We ran HSE06 on P on Si's site next to P on Si's site in β-Si3N4 in P63/m (charge -1, spin 1/2, about C1 symmetry, nucleus: N with 2 Si at 1.73 Å and 1 P at 1.76 Å, 1.76 Å from the atom with the most spin) (remark: this charge is never the stable one) and found that its principal component of A(¹⁴N) with the smallest absolute value is -1.39 MHz, its principal component of A(¹⁴N) with the second-largest magnitude is -1.85 MHz, its principal ¹⁴N hyperfine coupling constant of largest magnitude is 6.01 MHz and its core spin-polarisation contribution to the ¹⁴N Fermi contact term is -2.12 MHz.